When the Co-Ga-Sn compound Co₄₇Ga₁₆Sn (Fmm2, #42) is calculated with r²SCAN, the formation energy is -0.07 eV atom⁻¹.

When the (001) face of hafnium molybdenum nitride HfMoN (P4/nmm, #129) is calculated with r²SCAN, the workfunction is 2.95 eV.